Relaxed structures from a DFT study of K on Mg's site in MgZn3Se4 (P-43m)

They can include metastable forms and reference structures, such as a clean host or a free molecule. Learned potentials proposed many of the starting structures, and made any amorphous part.

A periodic cell (KMg5Se24Zn18, charge +1), relaxed in r2SCAN:
48
Lattice="-5.7376 -5.7376 5.7376 -5.7376 5.7376 5.7376 -5.7376 0 -11.4751" pbc="T T T"
K -5.99 0.13 -11.162
Se -7.198 1.421 -7.271
Zn -8.549 -2.852 -5.796
Mg -5.72 -0.021 -5.814
Zn -8.627 2.829 -5.82
Se -7.15 -1.458 -4.294
Se -9.989 1.422 -4.303
Se -9.72 -4.028 -4.028
Zn -2.912 -0.072 -2.956
Zn -8.583 -0.031 -2.906
Zn -5.737 2.833 -2.92
Zn -11.486 -2.822 -2.843
Zn -11.424 2.738 -2.833
Se -7.191 -4.276 -1.475
Se -4.264 -1.515 -1.495
Se -9.996 -1.434 -1.459
Se -12.965 1.376 -1.45
Se -7.201 1.447 -1.519
Se -9.994 4.216 -1.499
Mg -5.727 -0.007 -0.075
Zn -8.607 -2.877 -0.033
Mg -11.477 -0.035 0.045
Zn -8.599 2.807 -0.032
Se -10.023 -4.286 1.398
Se -12.964 -1.534 1.43
Se -7.214 -1.438 1.386
Se -4.258 1.417 1.419
Se -7.224 4.197 1.444
Se -10.006 1.45 1.452
Zn -5.75 -2.861 2.767
Zn -8.608 -0.025 2.833
Zn -11.47 2.836 2.843
Zn -5.716 2.822 2.844
Zn -14.284 -0.079 2.878
Zn -2.942 -0.041 2.891
Se -7.438 -4.088 3.992
Se -10.052 -1.46 4.211
Se -7.215 1.43 4.234
Se -4.27 4.196 4.221
Se -4.34 -1.523 4.292
Zn -8.665 -2.852 5.694
Mg -11.53 -0.066 5.72
Mg -5.776 0.004 5.742
Zn -8.687 2.729 5.69
Se -7.219 -1.51 7.17
Se -10.075 1.361 7.208
Se -7.514 3.877 7.49
Zn -8.638 -0.076 8.615

A periodic cell (KMg5Se24Zn18, charge +1), relaxed in HSE06:
48
Lattice="-5.7376 -5.7376 5.7376 -5.7376 5.7376 5.7376 -5.7376 0 -11.4751" pbc="T T T"
Zn -8.306 -0.111 -8.637
Se -9.908 -1.387 -7.297
Se -7.002 1.457 -7.256
Zn -8.624 -2.744 -5.677
Mg -5.612 0.015 -5.703
Zn -8.308 2.52 -5.584
Se -12.749 -1.37 -4.421
Se -7.168 -1.353 -4.26
Se -10.019 1.495 -4.266
Se -9.989 -4.103 -4.232
Zn -11.352 -2.714 -2.854
Zn -11.553 2.951 -2.929
Zn -5.78 -2.729 -2.776
Zn -8.587 0.051 -2.844
Zn -2.974 0.249 -2.789
Se -10.049 4.318 -1.56
Se -13.003 1.515 -1.488
Se -7.201 -4.198 -1.411
Se -9.982 -1.33 -1.398
Se -4.336 -1.269 -1.367
Se -7.246 1.573 -1.438
K -16.224 -0.381 -0.572
Zn -8.782 2.894 -0.061
Zn -8.586 -2.768 0.027
Mg -11.525 0.084 0
Mg -5.82 0.182 0.104
Se -13.051 -1.379 1.409
Se -7.517 4.452 1.374
Se -10.064 -4.102 1.473
Se -7.228 -1.344 1.523
Se -10.125 1.564 1.505
Se -3.915 1.577 1.502
Zn -8.8 -0.001 2.84
Zn -11.574 -2.766 2.854
Zn -5.801 -2.778 2.935
Zn -14.396 0.171 2.88
Zn -6.536 3.006 2.929
Se -4.17 3.213 3.177
Se -7.103 -4.288 4.289
Se -10.088 -1.462 4.308
Se -7.485 1.415 4.364
Mg -5.611 0.14 5.547
Zn -8.403 -2.745 5.554
Mg -11.519 0.014 5.772
Zn -8.726 3.016 5.831
Se -7.071 4.313 7.01
Se -10.108 1.53 7.221
Zn -8.277 0.307 8.15

A periodic cell (KMg5Se24Zn18, net moment 1 μB), relaxed in HSE06:
48
Lattice="-5.7376 -5.7376 5.7376 -5.7376 5.7376 5.7376 -5.7376 0 -11.4751" pbc="T T T"
Zn -8.641 -0.046 -8.522
Se -7.185 1.439 -7.227
Se -9.991 4.207 -7.207
Se -10.046 -1.504 -7.132
Mg -5.752 -0.051 -5.793
Zn -8.607 2.845 -5.774
Zn -8.594 -2.923 -5.673
Mg -11.497 -0.003 -5.704
Se -12.931 -1.497 -4.268
Se -7.167 -1.477 -4.268
Se -9.981 1.425 -4.273
Se -9.963 -4.269 -4.222
Se -13.181 3.892 -3.937
Zn -2.935 -0.047 -3.009
Zn -11.411 -2.895 -2.874
Zn -8.582 -0.032 -2.879
Zn -5.751 2.862 -2.9
Zn -14.345 -0.089 -2.812
Zn -11.4 2.717 -2.755
Se -7.192 -4.263 -1.467
Se -4.208 -1.489 -1.468
Se -10.01 -1.443 -1.462
Se -7.185 1.456 -1.488
Se -9.975 4.236 -1.461
Se -12.95 1.374 -1.388
Mg -5.691 0.014 -0.07
Zn -8.605 -2.854 -0.043
K -0.612 0.063 -0.032
Zn -8.584 2.837 -0.005
Mg -11.469 -0.05 0.058
Se -10.057 -4.261 1.377
Se -7.197 -1.404 1.379
Se -4.209 1.411 1.423
Se -12.964 -1.501 1.472
Se -10 1.462 1.462
Se -7.177 4.214 1.473
Zn -5.656 -2.775 2.752
Zn -8.591 0.004 2.844
Zn -14.341 0.005 2.859
Zn -5.639 2.832 2.868
Zn -11.453 2.857 2.87
Se -7.556 -3.877 3.833
Se -10.068 -1.408 4.23
Se -7.174 1.44 4.248
Zn -8.68 -2.761 5.739
Mg -11.536 -0.007 5.741
Zn -8.626 2.742 5.734
Se -10.034 1.376 7.223

A periodic cell (KMg5Se24Zn18, charge -1), relaxed in HSE06 with forces of up to 0.12 eV/Å left:
48
Lattice="-5.7376 -5.7376 5.7376 -5.7376 5.7376 5.7376 -5.7376 0 -11.4751" pbc="T T T"
Se -7.163 1.414 -7.251
Se -10.044 -1.474 -7.165
Mg -5.7 -0.008 -5.803
Zn -8.571 2.808 -5.784
K -11.481 -5.638 -5.727
Zn -8.56 -2.824 -5.712
Se -7.132 -1.4 -4.272
Se -9.998 1.46 -4.273
Se -13.087 4.071 -4.117
Se -9.782 -4.06 -4.047
Zn -5.738 -2.855 -2.853
Zn -14.317 -0.052 -2.88
Zn -8.599 0.003 -2.879
Zn -2.913 0.019 -2.93
Zn -11.45 -2.819 -2.835
Zn -11.504 2.794 -2.832
Se -4.237 -1.482 -1.477
Se -7.193 1.484 -1.49
Se -9.991 4.232 -1.488
Se -7.157 -4.245 -1.399
Se -10.015 -1.383 -1.416
Se -12.959 1.409 -1.404
Mg -5.714 0.008 -0.076
Zn -8.604 -2.823 -0.004
Zn -8.606 2.854 -0.005
Mg -11.495 0.007 0.073
Se -10.052 -4.244 1.392
Se -7.195 -1.383 1.408
Se -4.247 1.411 1.4
Se -12.973 -1.483 1.47
Se -10.016 1.484 1.484
Se -7.221 4.23 1.482
Zn -11.471 -2.855 2.846
Zn -5.758 -2.82 2.825
Zn -5.702 2.799 2.825
Zn -2.894 -0.056 2.874
Zn -14.295 0.018 2.923
Zn -8.61 0.002 2.871
Se -7.42 -4.064 4.04
Se -4.132 4.085 4.119
Se -10.075 -1.402 4.267
Se -7.211 1.461 4.263
Zn -8.645 -2.826 5.702
Mg -5.738 0.023 5.734
Mg -11.511 -0.011 5.797
Zn -8.64 2.806 5.771
Se -7.167 -1.474 7.16
Se -10.048 1.413 7.241

A periodic cell (KMg5Se24Zn18, net moment 1 μB), relaxed in HSE06 with forces of up to 0.11 eV/Å left:
48
Lattice="-5.7376 -5.7376 5.7376 -5.7376 5.7376 5.7376 -5.7376 0 -11.4751" pbc="T T T"
Se -7.197 1.402 -7.257
Zn -8.488 -2.739 -5.822
Mg -5.698 0.013 -5.792
Zn -8.633 2.807 -5.819
K -11.167 -5.479 -5.513
Se -7.143 -1.401 -4.256
Se -10.025 1.455 -4.288
Se -9.56 -3.813 -3.809
Zn -8.612 0.042 -2.883
Zn -2.89 -0.001 -2.905
Zn -11.555 2.812 -2.896
Zn -11.57 -2.737 -2.758
Se -4.255 -1.482 -1.481
Se -12.985 1.4 -1.451
Se -7.207 1.481 -1.489
Se -10.038 4.226 -1.501
Se -7.17 -4.229 -1.414
Se -10.002 -1.39 -1.416
Mg -5.733 -0.009 -0.067
Zn -8.611 -2.831 0.038
Zn -8.624 2.852 -0.017
Mg -11.517 0.016 0.054
Se -10.039 -4.257 1.421
Se -12.989 -1.498 1.435
Se -7.201 -1.41 1.431
Se -4.274 1.415 1.398
Se -10.025 1.468 1.462
Se -7.243 4.234 1.451
Zn -11.485 -2.867 2.841
Zn -5.799 -2.882 2.832
Zn -2.908 -0.076 2.808
Zn -5.752 2.792 2.804
Zn -8.625 -0.009 2.865
Zn -11.442 2.879 2.874
Zn -14.233 -0.083 2.991
Se -7.322 -4.207 4.142
Se -4.214 4.106 4.121
Se -10.068 -1.438 4.248
Se -7.228 1.444 4.248
Se -4.318 -1.485 4.274
Zn -8.651 -2.89 5.657
Mg -5.751 0.012 5.714
Zn -8.636 2.816 5.744
Mg -11.498 -0.035 5.778
Se -7.198 -1.491 7.134
Se -10.05 1.428 7.212
Se -7.302 4.146 7.244
Zn -8.641 -0.081 8.561

A periodic cell (KMg5Se24Zn18, charge +1), relaxed in DD-RSH-CAM:
48
Lattice="-5.7376 -5.7376 5.7376 -5.7376 5.7376 5.7376 -5.7376 0 -11.4751" pbc="T T T"
Zn -8.297 -0.11 -8.645
Se -9.909 -1.376 -7.299
Se -6.988 1.445 -7.253
Zn -8.623 -2.743 -5.68
Mg -5.607 0.014 -5.703
Zn -8.325 2.528 -5.61
Se -12.733 -1.369 -4.435
Se -7.162 -1.344 -4.269
Se -10.028 1.494 -4.276
Se -9.995 -4.107 -4.24
Zn -11.352 -2.714 -2.854
Zn -11.56 2.947 -2.927
Zn -5.78 -2.724 -2.772
Zn -8.59 0.055 -2.846
Zn -2.972 0.252 -2.789
Se -10.055 4.321 -1.556
Se -13.01 1.5 -1.483
Se -7.193 -4.206 -1.406
Se -9.99 -1.32 -1.39
Se -4.342 -1.256 -1.354
Se -7.238 1.567 -1.43
K -16.22 -0.382 -0.568
Zn -8.782 2.891 -0.061
Zn -8.584 -2.766 0.026
Mg -11.529 0.086 0
Mg -5.819 0.188 0.112
Se -13.06 -1.372 1.389
Se -7.509 4.457 1.369
Se -10.071 -4.103 1.467
Se -7.219 -1.337 1.521
Se -10.135 1.559 1.502
Se -3.928 1.588 1.515
Zn -11.584 -2.759 2.848
Zn -8.803 -0.001 2.844
Zn -5.801 -2.781 2.94
Zn -14.396 0.171 2.879
Zn -6.53 3.008 2.935
Se -4.15 3.228 3.183
Se -7.091 -4.304 4.301
Se -10.098 -1.462 4.318
Se -7.475 1.407 4.374
Mg -5.606 0.139 5.545
Zn -8.4 -2.749 5.554
Mg -11.521 0.012 5.773
Zn -8.731 3.011 5.835
Se -7.059 4.317 6.992
Se -10.119 1.516 7.223
Zn -8.288 0.284 8.154

A periodic cell (KMg5Se24Zn18, net moment 1 μB), relaxed in DD-RSH-CAM:
48
Lattice="-5.7376 -5.7376 5.7376 -5.7376 5.7376 5.7376 -5.7376 0 -11.4751" pbc="T T T"
Zn -8.591 -0.094 -8.528
Se -7.187 1.436 -7.211
Se -9.989 4.202 -7.198
Se -10.05 -1.492 -7.107
Mg -5.751 -0.045 -5.797
Zn -8.615 2.837 -5.757
Zn -8.585 -2.928 -5.679
Mg -11.498 -0.002 -5.692
Se -12.921 -1.495 -4.262
Se -7.154 -1.469 -4.274
Se -9.996 1.423 -4.263
Se -9.968 -4.275 -4.229
Se -13.075 4.004 -4.042
Zn -2.988 -0.116 -3.042
Zn -11.411 -2.912 -2.86
Zn -8.59 -0.035 -2.888
Zn -5.769 2.846 -2.889
Zn -14.333 -0.08 -2.791
Zn -11.45 2.753 -2.782
Se -7.189 -4.28 -1.467
Se -10.019 -1.438 -1.452
Se -7.182 1.429 -1.473
Se -9.985 4.234 -1.45
Se -4.216 -1.509 -1.445
Se -12.933 1.366 -1.375
K -0.552 0.177 -0.164
Zn -8.598 -2.857 -0.065
Mg -5.687 0.002 -0.062
Zn -8.595 2.823 -0.012
Mg -11.477 -0.059 0.066
Se -10.055 -4.26 1.378
Se -7.195 -1.416 1.392
Se -4.215 1.382 1.436
Se -12.962 -1.504 1.477
Se -10.007 1.445 1.462
Se -7.171 4.196 1.471
Zn -5.583 -2.747 2.727
Zn -14.362 -0.007 2.857
Zn -8.586 0.021 2.861
Zn -5.635 2.808 2.889
Zn -11.457 2.853 2.869
Se -7.631 -3.814 3.767
Se -10.081 -1.408 4.235
Se -7.174 1.433 4.272
Mg -11.554 -0.015 5.745
Zn -8.737 -2.726 5.806
Zn -8.594 2.753 5.8
Se -10.048 1.341 7.218

A periodic cell (KMg5Se24Zn18, charge -1), relaxed in DD-RSH-CAM:
48
Lattice="-5.7376 -5.7376 5.7376 -5.7376 5.7376 5.7376 -5.7376 0 -11.4751" pbc="T T T"
Se -10.05 -1.468 -7.159
Se -7.158 1.409 -7.248
Mg -5.7 -0.008 -5.805
Zn -8.568 2.806 -5.782
K -11.48 -5.642 -5.727
Zn -8.557 -2.82 -5.713
Se -7.124 -1.393 -4.278
Se -10.003 1.454 -4.279
Se -13.091 4.068 -4.114
Se -9.78 -4.057 -4.045
Zn -5.74 -2.857 -2.854
Zn -14.313 -0.048 -2.882
Zn -8.6 0.003 -2.88
Zn -2.916 0.02 -2.933
Zn -11.451 -2.815 -2.831
Zn -11.502 2.792 -2.83
Se -4.243 -1.477 -1.473
Se -7.188 1.477 -1.486
Se -9.995 4.236 -1.483
Se -7.151 -4.251 -1.392
Se -10.02 -1.375 -1.408
Se -12.954 1.403 -1.398
Mg -5.713 0.009 -0.078
Zn -8.605 -2.824 -0.005
Zn -8.606 2.85 -0.005
Mg -11.496 0.007 0.074
Se -10.057 -4.25 1.385
Se -7.19 -1.376 1.4
Se -4.253 1.406 1.393
Se -12.967 -1.479 1.466
Se -10.021 1.477 1.48
Se -7.217 4.234 1.476
Zn -11.469 -2.857 2.846
Zn -5.757 -2.815 2.821
Zn -5.704 2.797 2.822
Zn -2.898 -0.052 2.876
Zn -14.292 0.018 2.926
Zn -8.609 0.002 2.872
Se -7.421 -4.062 4.038
Se -4.128 4.082 4.115
Se -10.084 -1.395 4.273
Se -7.206 1.455 4.269
Zn -8.648 -2.822 5.703
Mg -5.738 0.024 5.734
Mg -11.512 -0.011 5.799
Zn -8.643 2.803 5.769
Se -7.161 -1.468 7.153
Se -10.053 1.407 7.237

A periodic cell (KMg5Se24Zn18, net moment 1 μB), relaxed in DD-RSH-CAM with forces of up to 0.17 eV/Å left:
48
Lattice="-5.7376 -5.7376 5.7376 -5.7376 5.7376 5.7376 -5.7376 0 -11.4751" pbc="T T T"
Se -7.191 1.389 -7.254
Zn -8.48 -2.731 -5.833
Mg -5.699 0.01 -5.79
Zn -8.632 2.801 -5.821
K -11.16 -5.474 -5.505
Se -7.138 -1.398 -4.259
Se -10.03 1.449 -4.293
Se -9.548 -3.8 -3.797
Zn -8.612 0.044 -2.883
Zn -2.89 0 -2.905
Zn -11.556 2.806 -2.894
Zn -11.581 -2.729 -2.75
Se -4.262 -1.476 -1.477
Se -7.2 1.474 -1.483
Se -10.047 4.229 -1.498
Se -7.165 -4.234 -1.407
Se -10.005 -1.386 -1.411
Se -12.982 1.388 -1.446
Mg -5.732 -0.008 -0.067
Zn -8.611 -2.833 0.04
Zn -8.625 2.85 -0.018
Mg -11.516 0.014 0.053
Se -10.045 -4.265 1.416
Se -12.986 -1.495 1.425
Se -7.195 -1.402 1.423
Se -4.282 1.411 1.393
Se -7.239 4.239 1.443
Se -10.031 1.46 1.456
Zn -11.485 -2.867 2.84
Zn -5.8 -2.88 2.827
Zn -2.914 -0.074 2.809
Zn -5.755 2.793 2.804
Zn -8.625 -0.009 2.865
Zn -11.442 2.876 2.874
Zn -14.223 -0.091 3
Se -7.317 -4.209 4.147
Se -4.215 4.109 4.124
Se -4.329 -1.481 4.279
Se -10.078 -1.431 4.253
Se -7.223 1.438 4.254
Zn -8.655 -2.888 5.656
Mg -5.752 0.013 5.713
Zn -8.636 2.817 5.742
Mg -11.499 -0.034 5.779
Se -7.193 -1.487 7.122
Se -10.054 1.424 7.205
Se -7.298 4.151 7.242
Zn -8.639 -0.081 8.556
